First-principles data

Compound; System; Functional; Remark; ε(+1/0) − E_VBM, 4H-SiC [eV]; ε(0/-1) − E_VBM, 4H-SiC [eV]
C on Si's site with added H near the interface of SiO2 on the polar faces of 4H-SiC; 5.8 Å into the 4H-SiC from interface 1, the Si face, (0001), of 4H-SiC against SiO2; TASK; "one site in one model; the passivant doesn't stay bonded at the defect; the same calculation in HSE06 missed its lab check"; 1.28; 2.53